DFT results

When BaFeO6Sb (P312, No. 149) (using the BaRuSbO6 cell parameters) is calculated with r2SCAN meta-GGA, the largest spin moment on one atom is 2.626 μB and the median energy of the optical transitions is 3.744 eV.
When BeMnO2 (I-42d, No. 122) is calculated with DD-r2SCANH (remark: not the ground state), the largest spin moment on one atom is 4.531 μB.
When Li3O4U (Cmmm, No. 65) is calculated with PBEsol+U, the largest spin moment on one atom is 0.807 μB.
When GdKSSe (R3m, No. 160) (using the KLaSSe cell parameters) is calculated with r2SCAN meta-GGA, the largest spin moment on one atom is 6.770 μB.
When oxygen (P42/mnm, No. 136) (pressure: 4 GPa) is calculated with TASK, the largest spin moment on one atom is 0.842 μB.
We ran DFT-LDA on MnS (I-4m2) and found that its largest spin moment on one atom is 3.275 μB. Experimentally, MnS (α, Fm-3m) has an ordered moment of 5 μB (for Mn, low temperature, neutron diffraction).
When ErOF (R-3m) is calculated with DFT-LDA, the largest spin moment on one atom is 2.853 μB.
When americium tribromide (P63/m, No. 176) is calculated with PBEsol+SOC, the largest spin moment on one atom is 5.722 μB and the largest orbital moment on one atom, in size is 1.623 μB.